{"compound": "Rb3Mn2F9", "space_group": "P63/mmc", "method": "PBE+U", "formation energy [eV per atom]": -2.88}
{"compound": "Cd₃SiO", "space_group": "Pm3̄m", "method": "r2SCAN", "formation energy [eV per atom]": 0.01}